Relaxed structures from a DFT study of interstitial N in GaAlSb2 (P-4m2)

They can include metastable forms and reference structures, such as a clean host or a free molecule. Learned potentials proposed many of the starting structures, and made any amorphous part.

A periodic cell (Al12Ga12NSb24, charge -3), relaxed in r2SCAN+rVV10 with forces of up to 0.15 eV/Å left:
49
Lattice="-4.3383 -8.6766 -6.1288 4.3383 -8.6766 6.1288 -8.6766 4.3383 6.1288" pbc="T T T"
Al -6.555 -6.39 -3.016
Sb -2.183 -12.781 -1.731
Sb -2.186 -4.57 -1.744
Sb -6.449 -8.678 -1.588
Sb -6.698 -4.326 -1.363
Sb -2.138 -8.654 -1.28
Ga -4.321 -4.346 -0.17
Ga -4.242 -13.025 -0.069
Ga -0.118 -12.922 -0.091
Ga -0.111 -4.431 -0.125
Ga -4.359 -8.681 0.089
Ga 0.039 -8.674 0.144
Ga -12.533 -4.33 0.432
Ga -9.275 -4.343 0.453
Sb -0.135 -15.006 1.5
Sb -4.325 -10.888 1.538
Sb -8.57 -6.646 1.547
Sb -4.324 -6.454 1.517
Sb -0.101 -2.351 1.474
Sb -4.322 -2.2 1.454
Sb -8.575 -2.039 1.538
Sb 0.031 -10.867 1.573
Sb 0.083 -6.471 1.556
N -10.906 -4.323 1.682
Al -10.871 -5.911 2.708
Al -10.883 -2.727 2.708
Al -6.506 -10.851 3.04
Al -2.135 -6.489 3.029
Al -2.198 -2.21 3.039
Al -2.152 -10.942 3.112
Al -6.447 -6.516 3.101
Al -6.435 -2.154 3.053
Al 2.164 -10.869 3.175
Al 2.197 -6.488 3.188
Sb -6.546 -13.056 4.471
Sb -2.135 -8.674 4.541
Sb -6.509 -8.698 4.619
Sb -6.527 -4.325 4.621
Sb -2.172 -4.35 4.627
Sb -6.493 0.009 4.597
Sb 2.343 -8.686 4.695
Ga 0.078 -8.688 6.043
Ga -4.293 -8.637 6.079
Ga -4.282 -0.045 6.078
Ga -4.346 -4.349 6.151
Sb -4.391 -6.521 7.645
Sb 0.01 -6.527 7.599
Sb -4.352 -2.173 7.651
Al -2.173 -6.545 9.104

A periodic cell (Al12Ga12NSb24, charge -1), relaxed in r2SCAN+rVV10 with forces of up to 0.17 eV/Å left:
49
Lattice="-4.3383 -8.6766 -6.1288 4.3383 -8.6766 6.1288 -8.6766 4.3383 6.1288" pbc="T T T"
N -4.327 -6.441 -3.301
Al -2.581 -6.479 -2.87
Al -6.069 -6.476 -2.764
Sb -2.14 -12.957 -1.632
Sb -2.122 -8.695 -1.478
Sb -2.11 -4.278 -1.469
Sb -6.459 -8.707 -1.401
Sb -6.466 -4.27 -1.364
Ga -8.674 -8.7 0.035
Ga -4.175 -13.087 0.091
Ga -4.263 -8.72 0.081
Ga -8.69 -4.284 0.068
Ga 0.041 -4.314 0.058
Ga -4.25 -4.23 0.074
Sb -0.52 -15.186 0.806
Sb 0.056 -10.939 1.481
Sb -8.662 -6.5 1.522
Sb -4.231 -6.467 1.511
Sb 0.043 -6.526 1.537
Sb -0.014 -2.103 1.51
Sb -4.219 -10.884 1.579
Sb -8.973 -2.15 1.623
Sb -4.37 -2.125 1.647
Al -6.432 -10.869 3.041
Al -6.429 -6.45 2.986
Al -10.859 -6.441 3.027
Al -2.053 -10.865 3.13
Al -2.107 -6.519 3.126
Al -6.664 -2.161 3.078
Al -2.146 -2.149 3.139
Sb -6.379 -13.09 4.492
Sb 2.19 -8.775 4.508
Sb -6.34 -8.628 4.463
Sb -6.476 -4.339 4.603
Sb -6.499 0.001 4.618
Sb -2.046 -8.69 4.68
Sb -2.033 -4.345 4.66
Ga -8.537 -8.583 5.868
Ga -4.28 -8.723 6.143
Ga -4.266 -4.344 6.104
Ga 0.151 -8.654 6.218
Ga -8.629 -4.381 6.165
Sb -4.238 -6.523 7.616
Sb -4.3 -2.201 7.669
Sb 0.323 -6.542 7.825
Al -6.442 -6.575 9.114
Al -2.017 -6.574 9.103
Al -6.472 -2.196 9.206
Ga -4.225 -4.458 12.038

A periodic cell (Al12Ga12NSb24, charge +1), relaxed in r2SCAN+rVV10 with forces of up to 0.19 eV/Å left:
49
Lattice="-4.3383 -8.6766 -6.1288 4.3383 -8.6766 6.1288 -8.6766 4.3383 6.1288" pbc="T T T"
Al -6.509 -6.498 -3.138
N -2.24 -8.686 -2.823
Sb -2.201 -12.609 -1.607
Sb -6.54 -8.693 -1.626
Sb -2.184 -4.703 -1.645
Sb -6.493 -4.355 -1.587
Sb -2.206 -8.79 -0.787
Ga -4.332 -12.962 -0.057
Ga -0.069 -12.916 -0.069
Ga -4.31 -4.385 -0.091
Ga -8.65 -4.341 -0.083
Ga -4.643 -8.715 0.191
Sb -0.074 -15.14 1.387
Sb -8.647 -6.522 1.416
Sb -8.648 -2.174 1.428
Sb -4.327 -2.207 1.439
Sb -0.099 -2.229 1.381
Sb -4.424 -10.922 1.639
Sb 0.04 -10.884 1.609
Sb -4.388 -6.45 1.576
Sb 0.023 -6.397 1.608
Al -10.896 -6.078 2.727
Al -10.883 -2.604 2.773
Al -6.5 -2.172 2.976
Al -2.184 -2.218 3.008
Al 2.203 -11.003 3.128
Al -6.605 -10.873 3.132
Al -2.18 -10.832 3.061
Al -6.577 -6.516 3.073
Al -2.189 -6.497 3.075
Al 2.19 -6.314 3.119
Sb 2.144 -8.657 4.5
Sb -6.515 -0.016 4.518
Sb -6.545 -13.067 4.611
Sb -6.548 -8.669 4.605
Sb -2.174 -8.667 4.584
Sb -6.502 -4.311 4.565
Sb -2.212 -4.327 4.619
Ga -8.715 -0.071 5.995
Ga -4.357 -0.02 6.048
Ga -4.353 -8.663 6.085
Ga 0.021 -8.68 6.074
Ga 4.253 -8.678 6.062
Ga -4.383 -4.344 6.154
Ga -8.438 -4.303 6.328
Sb -4.362 -6.528 7.648
Sb 0.012 -6.488 7.572
Sb -4.376 -2.14 7.644
Al -2.156 -6.503 9.129

A periodic cell (Al12Ga12NSb24, charge -2, atomic moments summing to 0.5 μB), relaxed in r2SCAN+rVV10 with forces of up to 0.19 eV/Å left:
49
Lattice="-4.3383 -8.6766 -6.1288 4.3383 -8.6766 6.1288 -8.6766 4.3383 6.1288" pbc="T T T"
Al -6.569 -6.384 -3.012
Sb -2.181 -12.786 -1.711
Sb -2.186 -4.567 -1.709
Sb -6.452 -8.677 -1.591
Sb -2.151 -8.656 -1.255
Sb -6.713 -4.324 -1.346
Ga -4.342 -4.362 -0.159
Ga -4.257 -13.011 -0.07
Ga -0.106 -12.917 -0.092
Ga -4.38 -8.678 0.098
Ga 0.048 -8.672 0.137
Ga -12.533 -4.33 0.415
Ga -9.274 -4.342 0.45
Sb -4.318 -2.196 1.449
Sb -0.148 -14.999 1.511
Sb -4.327 -10.889 1.546
Sb -4.33 -6.455 1.534
Sb -0.104 -2.359 1.473
Sb -8.575 -2.029 1.55
Sb 0.022 -10.869 1.578
Sb -8.572 -6.648 1.558
Sb 0.079 -6.473 1.562
N -10.913 -4.319 1.669
Al -10.876 -5.904 2.692
Al -10.889 -2.73 2.689
Al -6.507 -10.847 3.041
Al -2.136 -6.489 3.032
Al -2.201 -2.212 3.035
Al -2.158 -10.946 3.116
Al 2.175 -10.869 3.14
Al -6.452 -6.521 3.111
Al -6.428 -2.157 3.051
Al 2.205 -6.492 3.159
Sb -6.539 -13.058 4.471
Sb -2.133 -8.675 4.539
Sb -6.505 -8.703 4.628
Sb -6.524 -4.325 4.623
Sb -2.176 -4.348 4.628
Sb -6.476 0.012 4.59
Sb 2.353 -8.689 4.704
Ga 0.08 -8.689 6.028
Ga -8.754 -0.106 5.996
Ga -4.286 -8.64 6.073
Ga -4.346 -4.347 6.144
Ga -4.277 -0.041 6.077
Sb -4.379 -6.52 7.639
Sb 0.015 -6.527 7.59
Sb -4.344 -2.173 7.648
Al -2.165 -6.544 9.095

A periodic cell (Al12Ga12NSb24, atomic moments summing to 0.5 μB), relaxed in r2SCAN+rVV10 with forces of up to 0.19 eV/Å left:
49
Lattice="-4.3383 -8.6766 -6.1288 4.3383 -8.6766 6.1288 -8.6766 4.3383 6.1288" pbc="T T T"
Al -6.495 -6.499 -3.144
N -2.237 -8.678 -2.836
Sb -2.187 -12.672 -1.651
Sb -6.509 -8.679 -1.609
Sb -2.175 -4.695 -1.639
Sb -6.478 -4.345 -1.605
Sb -2.198 -8.974 -0.799
Ga -4.312 -12.939 -0.054
Ga -0.071 -12.919 -0.065
Ga -4.308 -4.373 -0.074
Ga -8.635 -4.337 -0.093
Ga -4.596 -8.658 0.209
Sb -0.061 -15.149 1.372
Sb -8.66 -6.512 1.405
Sb -8.662 -2.178 1.423
Sb -4.33 -2.183 1.44
Sb -0.105 -2.228 1.382
Sb -4.435 -10.884 1.627
Sb 0.06 -10.884 1.611
Sb -4.408 -6.429 1.597
Sb 0.023 -6.408 1.602
Al -10.9 -6.075 2.734
Al -10.888 -2.591 2.803
Al -6.513 -2.174 2.977
Al -2.186 -2.202 3.019
Al 2.208 -11.029 3.128
Al -6.602 -10.881 3.128
Al -2.178 -10.822 3.05
Al -6.601 -6.488 3.082
Al -2.192 -6.473 3.076
Al 2.188 -6.362 3.116
Sb 2.134 -8.691 4.498
Sb -6.505 -0.014 4.518
Sb -6.551 -13.064 4.611
Sb -6.552 -8.663 4.587
Sb -2.18 -8.655 4.574
Sb -6.543 -4.302 4.586
Sb -2.204 -4.315 4.624
Ga -8.707 -0.069 6.01
Ga -4.359 -8.669 6.078
Ga 0.007 -8.66 6.08
Ga 4.24 -8.693 6.071
Ga -4.39 -4.34 6.146
Ga -4.339 -0.018 6.052
Ga -8.481 -4.297 6.358
Sb -4.36 -6.533 7.635
Sb 0.016 -6.47 7.57
Sb -4.373 -2.146 7.635
Al -2.157 -6.499 9.128

A periodic cell (Al12Ga12NSb24, charge -1), relaxed in r2SCAN+rVV10 with forces of up to 0.26 eV/Å left:
49
Lattice="-4.3383 -8.6766 -6.1288 4.3383 -8.6766 6.1288 -8.6766 4.3383 6.1288" pbc="T T T"
Al -2.235 -6.59 -3.014
Al -6.487 -6.307 -3.024
Sb -2.158 -13.083 -1.597
Sb -6.553 -8.616 -1.629
Sb -2.188 -4.367 -1.555
Sb -2.205 -8.762 -1.505
Ga -4.382 -4.326 -0.07
Ga -4.443 -8.782 -0.05
Ga -8.658 -4.381 -0.037
Ga -0.036 -0.045 -0.003
Sb -4.409 -11.01 1.368
Sb 0.013 -10.927 1.429
Sb -4.398 -6.552 1.361
Sb 0.033 -6.574 1.436
Sb -0.018 -15.208 1.505
Sb -8.654 -6.568 1.48
Sb -0.008 -2.218 1.502
Sb -8.736 -2.324 1.622
Sb -4.283 -2.287 1.592
Al -2.222 -10.529 2.811
Al -2.217 -7.014 2.771
Al -6.483 -10.929 3.009
Al -6.468 -6.572 3.012
Al -10.835 -6.547 3.022
Al 2.096 -10.848 3.079
Al -6.498 -2.234 3.065
Al -2.13 -2.218 3.124
N -2.317 -8.779 3.237
Sb -2.157 -4.579 4.349
Sb -2.184 -12.694 4.527
Sb -6.436 -8.755 4.548
Sb -6.528 -13.051 4.606
Sb 2.113 -8.691 4.615
Sb -6.462 -4.418 4.554
Sb -6.511 -0.044 4.578
Sb -2.2 -8.171 5.246
Ga -8.635 -8.751 6.038
Ga -4.239 -4.462 6.028
Ga -0.074 -4.501 5.977
Ga -8.626 -4.409 6.061
Ga -4.33 -0.071 6.103
Ga -8.689 -0.044 6.098
Ga -4.459 -8.804 6.337
Ga 0.084 -8.771 6.313
Sb -4.305 -2.284 7.576
Sb -4.408 -6.524 7.718
Sb 0.045 -6.508 7.715
Al -6.491 -2.232 9.123
Al -2.177 -6.537 9.19

A periodic cell (Al24Ga24NSb48, charge -1), relaxed in r2SCAN+rVV10 with forces of up to 0.14 eV/Å left:
97
Lattice="8.6766 0 -12.2576 4.3383 13.0149 -6.1288 8.6766 4.3383 12.2576" pbc="T T T"
Al 10.849 10.814 -15.305
Sb 10.842 8.49 -13.991
Sb 10.817 12.988 -13.774
Sb 15.177 12.993 -13.75
Sb 10.843 4.887 -13.098
Ga 8.761 8.628 -12.327
Ga 12.927 8.613 -12.339
Ga 8.673 12.973 -12.253
Ga 12.986 12.998 -12.253
Ga 8.562 4.276 -12.032
Sb 8.675 10.8 -10.755
Sb 12.97 10.792 -10.786
Sb 13.051 6.519 -10.683
Sb 8.626 6.551 -10.657
Sb 17.357 15.18 -10.728
Sb 8.632 2.071 -10.632
Al 10.844 2.147 -9.152
Al 10.846 6.51 -9.181
Al 10.833 10.836 -9.2
Al 15.138 10.836 -9.236
Al 6.524 11.014 -9.183
Al 6.482 6.624 -9.131
Sb 6.529 4.382 -7.692
Sb 15.16 8.698 -7.663
Sb 10.837 13.007 -7.656
Sb 15.155 13.011 -7.69
Sb 10.849 4.338 -7.641
Sb 10.825 8.678 -7.634
Sb 6.478 8.819 -7.628
Ga 4.39 4.327 -6.157
Ga 8.639 13.035 -6.166
Ga 17.332 13.03 -6.177
Ga 8.668 4.335 -6.133
Ga 13.022 4.335 -6.123
Ga 4.324 8.711 -6.106
Ga 8.651 8.687 -6.109
Ga 13.002 8.675 -6.122
Ga 13.008 12.999 -6.13
Sb 4.361 2.146 -4.653
Sb 4.372 6.507 -4.657
Sb 17.306 10.868 -4.672
Sb 8.664 2.165 -4.61
Sb 8.658 6.5 -4.599
Sb 13.016 6.507 -4.596
Sb 13.016 10.837 -4.588
Sb 4.331 10.885 -4.612
Sb 8.658 10.87 -4.614
Sb 13.023 15.169 -4.605
Sb 17.368 15.18 -4.623
Al 6.491 2.16 -3.071
Al 10.833 2.179 -3.076
Al 6.487 6.497 -3.054
Al 10.836 6.511 -3.068
Al 15.202 6.497 -3.073
Al 6.495 10.839 -3.062
Al 15.201 10.842 -3.057
Al 10.834 10.86 -3.066
Al 15.202 15.162 -3.077
Al 10.892 15.13 -3.009
N 2.081 4.311 -2.844
Sb 2.18 0.3 -1.619
Sb 6.477 4.32 -1.51
Sb 10.839 4.342 -1.525
Sb 15.193 4.339 -1.518
Sb 6.492 8.668 -1.519
Sb 10.847 8.684 -1.528
Sb 15.234 8.662 -1.515
Sb 10.882 12.986 -1.462
Sb 15.202 13.007 -1.513
Ga 0.05 0.019 -0.042
Ga 8.661 4.326 -0.005
Ga 13.015 4.336 -0.002
Ga 8.671 8.668 -0.005
Ga 13.042 8.675 -0.019
Ga 8.678 13.001 0.019
Ga 13.057 12.995 0.047
Ga 4.448 4.245 0.193
Sb 8.674 6.499 1.524
Sb 13.014 6.51 1.517
Sb 8.669 10.829 1.534
Sb 13.022 10.824 1.55
Sb 13.031 15.197 1.529
Sb 4.384 2.065 1.633
Al 6.523 6.529 3.092
Al 10.847 6.507 3.064
Al 15.142 6.49 3.114
Al 10.841 10.824 3.077
Al 10.857 15.19 3.062
Sb 6.497 4.326 4.587
Sb 10.852 4.32 4.587
Sb 10.843 8.664 4.626
Sb 10.848 13.016 4.593
Ga 8.665 4.316 6.086
Ga 8.627 8.678 6.115
Sb 8.641 6.478 7.584
Al 10.833 6.9 9.011
Al 10.828 10.42 8.972

A periodic cell (Al24Ga24NSb48, charge +1), relaxed in r2SCAN+rVV10:
97
Lattice="8.6766 0 -12.2576 4.3383 13.0149 -6.1288 8.6766 4.3383 12.2576" pbc="T T T"
Al 10.854 6.52 -15.306
Al 10.849 10.833 -15.309
Sb 10.853 8.682 -13.756
Sb 10.821 13.021 -13.79
Sb 15.185 12.938 -12.975
Ga 13.044 8.721 -12.273
Ga 8.686 8.672 -12.232
Ga 12.742 13.014 -12.004
Sb 8.636 2.187 -10.783
Sb 8.685 6.486 -10.728
Sb 13.025 6.537 -10.73
Sb 8.673 10.845 -10.72
Sb 12.978 10.78 -10.601
Sb 17.38 15.238 -10.632
Al 10.848 1.762 -9.402
Al 6.518 2.191 -9.187
Al 10.853 6.345 -9.186
Al 6.52 6.5 -9.188
Al 6.508 10.853 -9.178
Al 10.79 10.782 -9.117
Al 15.194 10.85 -9.121
Al 15.185 15.189 -9.123
Sb 10.845 4.036 -7.716
Sb 6.515 8.673 -7.656
Sb 10.869 13.028 -7.67
Sb 6.511 4.342 -7.63
Sb 10.835 8.555 -7.642
Sb 15.189 8.669 -7.607
Sb 6.507 13.014 -7.628
Sb 15.191 13.022 -7.6
Ga 8.705 4.316 -6.151
Ga 12.984 4.3 -6.163
Ga 8.72 13.018 -6.155
Ga 4.325 0.005 -6.112
Ga 4.375 4.341 -6.068
Ga 8.675 8.643 -6.128
Ga 4.353 8.666 -6.133
Ga 12.997 8.668 -6.115
Ga 13.003 13.021 -6.104
Ga 17.369 13.018 -6.095
Sb 4.287 10.847 -4.653
Sb 8.725 10.836 -4.651
Sb 4.34 2.165 -4.572
Sb 4.356 6.533 -4.573
Sb 8.679 6.495 -4.596
Sb 12.983 6.477 -4.629
Sb 13.009 10.846 -4.596
Sb 17.36 10.849 -4.583
Sb 13.016 15.194 -4.586
Sb 17.352 15.193 -4.583
Sb 8.647 2.244 -4.49
Al 6.502 11.298 -3.303
Al 10.842 6.51 -3.053
Al 15.156 6.507 -3.092
Al 10.845 10.831 -3.056
Al 15.181 10.852 -3.06
Al 2.165 2.164 -3.042
Al 6.466 2.254 -2.986
Al 6.52 6.689 -3.036
Al 15.186 15.191 -3.042
N 6.485 13.034 -2.735
Sb 6.513 9.02 -1.572
Sb 2.17 4.346 -1.523
Sb 10.838 4.361 -1.483
Sb 15.152 4.364 -1.531
Sb 6.505 4.479 -1.492
Sb 10.845 8.677 -1.504
Sb 15.164 8.675 -1.544
Sb 10.883 13.021 -1.538
Sb 15.197 13.013 -1.509
Ga 13.013 4.343 0.026
Ga 17.309 4.35 -0.026
Ga 4.333 4.382 0.003
Ga 8.665 4.367 0.036
Ga 8.65 8.728 -0.021
Ga 13.021 8.669 0.01
Ga 17.337 8.689 -0.034
Ga 13.038 13.017 0.018
Ga 8.953 12.996 0.234
Sb 4.384 2.186 1.476
Sb 13.015 6.511 1.547
Sb 8.665 6.558 1.528
Sb 13.031 10.839 1.528
Sb 13.02 15.189 1.533
Sb 8.736 10.78 1.661
Al 6.503 2.195 3.069
Al 6.507 6.524 3.079
Al 10.841 6.532 3.077
Al 10.925 10.819 3.146
Al 10.893 15.189 3.119
Sb 6.508 4.348 4.619
Sb 10.835 4.354 4.614
Sb 10.856 13.012 4.632
Sb 10.88 8.659 4.674
Ga 8.675 4.346 6.145
Ga 8.688 8.677 6.161
Sb 8.676 6.504 7.672

A periodic cell (Al24Ga24NSb48, atomic moments summing to 0.5 μB), relaxed in r2SCAN+rVV10 with forces of up to 0.11 eV/Å left:
97
Lattice="8.6766 0 -12.2576 4.3383 13.0149 -6.1288 8.6766 4.3383 12.2576" pbc="T T T"
Al 10.857 10.834 -15.313
Sb 10.853 8.681 -13.759
Sb 10.845 13.018 -13.785
Sb 15.179 12.758 -12.997
Ga 13.056 8.728 -12.281
Ga 8.686 8.67 -12.233
Ga 12.77 13.022 -11.991
Sb 8.648 2.187 -10.778
Sb 8.692 6.483 -10.729
Sb 13.024 6.543 -10.736
Sb 8.676 10.844 -10.72
Sb 12.96 10.785 -10.604
Sb 17.392 15.242 -10.634
Al 10.85 1.762 -9.372
Al 6.523 2.184 -9.189
Al 10.861 6.342 -9.181
Al 6.525 6.495 -9.189
Al 6.508 10.85 -9.18
Al 10.791 10.759 -9.112
Al 15.191 10.85 -9.137
Al 15.186 15.193 -9.138
Sb 10.852 4.038 -7.734
Sb 6.517 8.667 -7.656
Sb 10.872 13.011 -7.676
Sb 6.515 4.336 -7.631
Sb 10.828 8.545 -7.633
Sb 15.186 8.671 -7.617
Sb 6.507 13.011 -7.629
Sb 15.192 13.023 -7.61
Ga 8.717 4.316 -6.157
Ga 12.98 4.302 -6.162
Ga 8.727 13.021 -6.158
Ga 4.34 0.001 -6.122
Ga 4.375 4.329 -6.068
Ga 8.674 8.633 -6.119
Ga 4.351 8.659 -6.136
Ga 12.999 8.669 -6.116
Ga 13.007 13.021 -6.11
Ga 17.37 13.019 -6.102
Sb 4.29 10.844 -4.664
Sb 8.728 10.837 -4.663
Sb 4.347 2.155 -4.568
Sb 4.36 6.521 -4.576
Sb 8.675 6.481 -4.594
Sb 12.983 6.48 -4.631
Sb 13.006 10.849 -4.598
Sb 17.362 10.849 -4.586
Sb 13.013 15.191 -4.586
Sb 17.355 15.191 -4.583
Sb 8.642 2.245 -4.499
Al 6.506 11.289 -3.311
Al 2.181 6.518 -3.052
Al 10.84 6.512 -3.053
Al 15.154 6.506 -3.092
Al 10.839 10.837 -3.054
Al 15.181 10.853 -3.065
Al 2.167 2.159 -3.043
Al 6.477 2.241 -2.987
Al 6.521 6.66 -3.024
Al 15.185 15.183 -3.046
N 6.489 13.027 -2.762
Sb 6.512 8.996 -1.614
Sb 2.174 4.344 -1.524
Sb 10.833 4.357 -1.487
Sb 15.158 4.367 -1.526
Sb 6.496 4.451 -1.494
Sb 10.842 8.679 -1.506
Sb 15.166 8.675 -1.546
Sb 10.858 13.019 -1.522
Sb 15.195 13.009 -1.507
Ga 13.01 4.343 0.023
Ga 4.335 4.378 0.013
Ga 8.66 4.364 0.035
Ga 17.307 4.355 -0.02
Ga 8.637 8.735 -0.029
Ga 13.02 8.669 0.007
Ga 17.339 8.685 -0.034
Ga 13.025 13.011 0.015
Ga 8.914 13.012 0.251
Sb 4.376 2.182 1.478
Sb 13.016 6.509 1.546
Sb 8.663 6.56 1.519
Sb 13.033 10.835 1.532
Sb 13.018 15.185 1.533
Sb 8.745 10.786 1.655
Al 6.498 2.185 3.071
Al 6.507 6.517 3.076
Al 10.837 6.527 3.072
Al 10.918 10.803 3.147
Al 10.889 15.198 3.122
Sb 6.507 4.345 4.618
Sb 10.841 4.348 4.61
Sb 10.856 13.006 4.623
Sb 10.883 8.65 4.676
Ga 8.677 4.34 6.141
Ga 8.684 8.674 6.157
Sb 8.674 6.501 7.671

A periodic cell (Al12Ga12NSb24, charge +1), relaxed in r2SCAN+rVV10 with forces of up to 0.13 eV/Å left:
49
Lattice="-4.3383 -8.6766 -6.1288 4.3383 -8.6766 6.1288 -8.6766 4.3383 6.1288" pbc="T T T"
Al -6.531 -6.528 -3.131
Al -2.135 -6.522 -3.004
Sb -6.465 -8.778 -1.72
Sb -6.441 -4.265 -1.738
Sb -2.165 -4.35 -1.474
Sb -2.197 -13.028 -1.441
Sb -2.212 -8.626 -1.412
Ga -8.593 -4.103 -0.245
Ga -4.461 -8.659 -0.002
Ga -12.97 -4.359 0.049
Ga -4.412 -4.368 -0.04
Ga 0.03 -4.331 0.046
Ga -0.035 -13.051 0.088
Ga -0.028 -8.557 0.068
Sb -8.29 -6.533 0.795
Sb -4.252 -2.186 1.438
Sb -4.425 -10.846 1.476
Sb 0.029 -10.795 1.49
Sb -4.852 -6.502 1.531
Sb 0.042 -15.214 1.575
Sb -0.182 -6.452 1.626
Sb -8.64 -2.198 1.561
Sb 0.333 -2.183 1.559
N -8.727 -6.482 2.764
Al -2.188 -10.756 2.923
Al -1.995 -2.263 2.91
Al -6.399 -2.2 3.011
Al 2.149 -10.855 3.105
Al -6.543 -10.788 3.07
Al -2.473 -6.496 3.085
Al 2.051 -6.482 3.132
Al -10.48 -6.484 3.284
Al -7.035 -6.465 3.473
Sb -6.532 -12.996 4.55
Sb -6.545 -0.038 4.538
Sb -2.235 -8.682 4.577
Sb 2.206 -8.676 4.622
Sb -2.256 -4.32 4.59
Sb -6.522 -8.722 4.721
Sb -6.512 -4.219 4.713
Ga -4.287 -0.283 5.898
Ga -0.015 -8.68 6.064
Ga -0.074 -4.363 6.11
Ga -4.327 -8.694 6.193
Ga -4.346 -4.32 6.219
Sb -0.028 -6.536 7.612
Sb -4.347 -6.522 7.692
Sb -4.426 -2.156 7.732
Al -2.153 -6.515 9.185

A periodic cell (Al12Ga12NSb24, atomic moments summing to 0.5 μB), relaxed in r2SCAN+rVV10:
49
Lattice="-4.3383 -8.6766 -6.1288 4.3383 -8.6766 6.1288 -8.6766 4.3383 6.1288" pbc="T T T"
Al -2.237 -6.537 -3.032
Al -6.469 -6.323 -3.001
Sb -2.185 -13.023 -1.605
Sb -6.545 -8.66 -1.623
Sb -2.199 -4.333 -1.552
Sb -2.209 -8.713 -1.53
Ga -4.43 -8.709 -0.063
Ga -8.655 -4.302 -0.064
Ga -4.394 -4.269 -0.086
Sb -4.43 -10.914 1.398
Sb 0.003 -10.859 1.423
Sb -8.666 -6.493 1.448
Sb -4.425 -6.488 1.361
Sb 0.027 -6.512 1.413
Sb -0.028 -15.169 1.504
Sb -0.035 -2.179 1.508
Sb -8.731 -2.236 1.598
Sb -4.296 -2.23 1.584
Al -2.219 -6.949 2.738
Al -2.222 -10.433 2.799
Al -6.522 -10.88 3.02
Al -10.847 -6.496 3.002
Al -6.505 -6.505 2.997
Al 2.072 -10.823 3.091
Al -2.148 -2.307 3.124
Al -6.508 -2.165 3.054
N -2.238 -8.686 3.291
Sb -2.184 -12.664 4.498
Sb -6.521 -8.685 4.529
Sb -2.173 -4.676 4.467
Sb -6.48 -4.356 4.539
Sb -6.538 -13.008 4.607
Sb 2.132 -8.641 4.59
Sb -6.521 0.004 4.575
Sb -2.198 -8.387 5.319
Ga -8.645 -4.353 6.043
Ga -0.044 -4.424 6.03
Ga -8.695 -8.696 6.057
Ga 4.295 -8.674 6.129
Ga -4.298 -4.402 6.059
Ga -8.696 0.021 6.083
Ga -4.337 -0.01 6.088
Ga -4.592 -8.696 6.329
Ga 0.198 -8.662 6.36
Sb -4.333 -2.213 7.574
Sb -4.422 -6.46 7.735
Sb 0.049 -6.426 7.756
Al -6.515 -2.17 9.12
Al -2.187 -6.495 9.2

A periodic cell (Al12Ga12NSb24, charge +1), relaxed in HSE06 with forces of up to 0.32 eV/Å left:
49
Lattice="-4.3383 -8.6766 -6.1288 4.3383 -8.6766 6.1288 -8.6766 4.3383 6.1288" pbc="T T T"
Al -6.506 -6.5 -3.141
N -2.238 -8.672 -2.816
Sb -2.201 -12.623 -1.594
Sb -6.539 -8.691 -1.626
Sb -2.186 -4.682 -1.633
Sb -6.49 -4.361 -1.595
Sb -2.199 -8.775 -0.797
Ga -0.058 -12.934 -0.061
Ga -4.319 -4.387 -0.079
Ga -8.646 -4.34 -0.09
Ga -4.343 -12.967 -0.045
Ga -4.64 -8.715 0.188
Sb -0.072 -15.163 1.386
Sb -8.651 -6.513 1.419
Sb -8.649 -2.181 1.426
Sb -4.33 -2.204 1.445
Sb -0.097 -2.227 1.385
Sb -4.418 -10.916 1.635
Sb 0.026 -10.892 1.608
Sb -4.381 -6.461 1.578
Sb 0.011 -6.407 1.603
Al -10.896 -6.061 2.728
Al -10.88 -2.592 2.772
Al -6.505 -2.172 2.976
Al -2.187 -2.212 3.007
Al 2.201 -10.992 3.11
Al -6.599 -10.867 3.123
Al -2.184 -10.833 3.072
Al -6.577 -6.518 3.067
Al -2.191 -6.495 3.086
Al 2.187 -6.328 3.104
Sb 2.138 -8.662 4.507
Sb -6.509 -0.016 4.512
Sb -6.537 -13.056 4.596
Sb -6.544 -8.668 4.594
Sb -2.179 -8.667 4.583
Sb -6.503 -4.315 4.555
Sb -2.214 -4.32 4.613
Ga -8.706 -0.066 6
Ga -4.356 -8.668 6.09
Ga 0.011 -8.679 6.081
Ga 4.259 -8.689 6.055
Ga -4.357 -0.015 6.056
Ga -4.385 -4.342 6.153
Ga -8.429 -4.314 6.332
Sb -4.357 -6.53 7.645
Sb 0.008 -6.494 7.583
Sb -4.371 -2.138 7.643
Al -2.16 -6.5 9.133

A periodic cell (Al12Ga12NSb24, net moment 1 μB), relaxed in HSE06 with forces of up to 0.25 eV/Å left:
49
Lattice="-4.3383 -8.6766 -6.1288 4.3383 -8.6766 6.1288 -8.6766 4.3383 6.1288" pbc="T T T"
Al -6.496 -6.5 -3.142
N -2.232 -8.68 -2.826
Sb -2.193 -12.668 -1.649
Sb -6.516 -8.677 -1.605
Sb -2.172 -4.686 -1.644
Sb -6.479 -4.346 -1.608
Sb -2.196 -8.964 -0.803
Ga -4.319 -12.945 -0.055
Ga -0.074 -12.927 -0.07
Ga -4.308 -4.368 -0.076
Ga -8.636 -4.339 -0.095
Ga -4.599 -8.663 0.213
Sb -0.059 -15.153 1.38
Sb -8.654 -6.513 1.41
Sb -8.662 -2.175 1.419
Sb -0.101 -2.223 1.387
Sb -4.334 -2.189 1.456
Sb -4.424 -10.888 1.625
Sb 0.049 -10.882 1.6
Sb -4.407 -6.427 1.591
Sb 0.02 -6.412 1.609
Al -10.895 -6.072 2.733
Al -10.885 -2.594 2.806
Al -6.52 -2.175 2.981
Al -2.184 -2.197 3.022
Al 2.196 -11.021 3.122
Al -6.596 -10.879 3.122
Al -2.176 -10.824 3.054
Al -6.592 -6.492 3.08
Al -2.196 -6.481 3.077
Al 2.187 -6.354 3.118
Sb 2.131 -8.687 4.489
Sb -6.512 -0.012 4.51
Sb -6.551 -13.058 4.605
Sb -6.552 -8.667 4.584
Sb -2.177 -8.659 4.576
Sb -6.533 -4.308 4.578
Sb -2.205 -4.318 4.61
Ga -8.705 -0.07 6.014
Ga -4.359 -8.661 6.08
Ga 0.01 -8.669 6.084
Ga 4.237 -8.69 6.066
Ga -4.384 -4.34 6.143
Ga -4.35 -0.02 6.053
Ga -8.472 -4.298 6.353
Sb -4.36 -6.528 7.646
Sb 0.015 -6.475 7.575
Sb -4.373 -2.148 7.64
Al -2.155 -6.495 9.131
